Calculations on monoclinic GeIBr2 [C2/m] (at 3 GPa) with r2SCAN+D3(BJ) yield a volume of 31.3 Å³ per atom.
Calculations on tetragonal HfCuSiAs [P4/nmm] (+2.25% [001]/[100] shear strain) with WC yield a DOS within ~0.2 eV of EF of 0.181 states/eV per atom.